rev-vdW-DF2 gives the elementary step SiH3SiH2* → SiH3* + SiH2* on Ni-terminated δ-phase Ni2Si(100) (b < a < c setting) (remark: not checked against measurements; a bond is so stretched that an adsorbate may be little more than its pieces) a reaction energy relative to isolated adsorbed species, without coadsorbate interactions of -0.35 eV.
r2SCAN+rVV10//rev-vdW-DF2 gives RhF4(ads) → RhF3(ads) + F(ads) on RhAl(110) with mixed Al/Rh termination (remark: the same calculation in rev-vdW-DF2 missed its lab check; further bonds break past the saddle; the top lies below the separated reactants or products) an activation energy from the adsorbed reactant of 0.35 eV.
ωB97M-V//PBE0-D3(BJ) in PySCF gives the gas-phase reaction PH2(tBu) + HF → PH(tBu)F + H2 (remark: not checked against measurements; the barrier from the reactants' complex may be much higher) a one-step barrier height in enthalpy at 298 K with respect to the free reactants of 233.4 kJ/mol.
ωB97M-V//ωB97X-D3(BJ) gives gaseous Zn(OH)(dmap) (name: (1-dimethylamino-2-propoxo)(hydroxo)zinc) (remark: not checked against measurements; the ion is at best metastable) an anion vertical detachment energy of 1.02 eV.
LAK on r2SCAN geometries predicts that a Ga atom (neighbours O at 1.83, 1.85 and 1.93 Å; nearest metal Ga at 3.07 Å; 1.91 Å from the defect) with the most spin in its sphere at an O vacancy (charge +1; the missing O was bonded to 3 Ga; nearest metals Ga at 1.9 Å, Ga at 2.3 Å, Ga at 2.5 Å, Ga at 2.7 Å and Ga at 2.9 Å) in amorphous form of Ga2O3 (remark: a learned potential made the glass; the structure isn't a minimum in HSE06; this form is never the stable one in HSE06) has a l = 0 component of the spin population in the atom's PAW augmentation sphere of 0.150 electrons, an atomic p spin population (PAW sphere) of 0.108 electrons and a d-orbital spin population in the atom's PAW sphere of 0.001 electrons.
DFT (r2SCAN) predicts that an O atom (bonded to 2 In and 1 Zn; to 3 In and 1 Zn without the defect; 2.54 Å from the defect) at an O vacancy holding one H (charge +1; as H on metal; the missing O was bonded to 1 In, 1 Ga and 2 Zn; nearest metals Ga at 1.7 Å, Zn at 2.1 Å, In at 2.5 Å, Zn at 2.8 Å and Zn at 3.5 Å) in amorphous phase of In-Ga-Zn-O with 4:2:3 cation stoichiometry (remark: such values missed their lab check; a learned potential made the glass) has a ¹⁷O quadrupole coupling C_Q (eQV_zz/h) of 4.82 MHz and an asymmetry parameter η of the electric field gradient tensor of 0.17.
ωB97M-V//ωB97X-D3(BJ) predicts that gaseous TiCp(OMe)3 (name: (cyclopentadienyl)trimethoxotitanium) has a carbon 2p content of the orbital vacated by vertical electron removal of 57 %, an oxygen 2p content of the orbital vacated by vertical electron removal of 34 %, a hydrogen 1s content of the orbital vacated by vertical electron removal of 4 % and a r_rms (ionized orbital, vertical ionization) of 2.2 Å.
transition-state theory on r2SCAN-D4//PBE0-D3(BJ) predicts that the gas-phase reaction TaMe5 + HF → TaMe4F + CH4 (remark: not checked against measurements; the reactants first form a complex; the barrier from the reactants' complex may be much higher) has a log10 of the pseudo-first-order rate constant in s⁻¹ at 100 Pa of co-reactant and 200 °C of 4.5, a log10 of the pseudo-first-order rate constant in s⁻¹ at 100 Pa of co-reactant and 300 °C of 4.3 and a log10 of the pseudo-first-order rate constant in s⁻¹ at 100 Pa of co-reactant and 400 °C of 4.1.
ωB97M-V//ωB97X-D3(BJ) gives gaseous FeOF2⁺ (cation of: difluorooxoiron) (remark: a ground state's spin is unsure; spin-contaminated) a spin multiplicity of the ground state of 4.
hybrid DFT (HSE06) gives an interstitial N2 in amorphous InGaZnO_x (In:Ga:Zn = 3:1:1) (site next to a void, relaxing at q = 0 to an N2 molecule with no N–metal bonds, Fermi level at the CBM, referenced to gas-phase N2) (remark: a learned potential made the glass; not checked against measurements; without dispersion; one site in one model) an E_f (q = 0) of 1.10 eV.
rev-vdW-DF2 predicts that the reaction BN(C(CH3)(NCH3))(CH3)* → Me-amd* + B* on Ir(111) (Me-amd: N,N'-dimethylacetamidinate) (remark: this method missed its lab check) has an activation energy from the adsorbed reactant of 1.44 eV.
rev-vdW-DF2 gives CH2C(C)NH2 adsorbed on the Mo/N-terminated (001) surface of β-Mo2N (remark: this method missed its lab check; the program warned about an electronic state) a formation energy relative to CH4(g), NH3(g) and H2(g) of 1.77 eV.